First-principles data

CuSbPCl (No. 156) / PBE+D3(BJ) / a-axis length 3.723 Å / lattice parameter c 6.801 Å / D_calc 5.120 g cm⁻³ / mean nearest-neighbor separation 2.545 Å / mean interlayer distance 6.801 Å
SnPbSTe (No. 160) / PBE / a-axis length 4.388 Å / lattice parameter c 21.60 Å
CuAu-ordered Ga2AsSb (P-4m2) / PBE / a-axis length 4.236 Å / lattice parameter c 6.000 Å
PdPtSi2 (No. 11), cadmium atom occupying a palladium lattice site, biaxially strained by -3% in the ordered crystal's own (010) plane, 1 out of 8 / PBEsol / a-axis length 5.376 Å / length of lattice vector b 3.737 Å / lattice parameter c 5.799 Å / average distance from the dopant site to its 10 nearest neighbors 2.697 Å / change in average atomic volume 1.399 %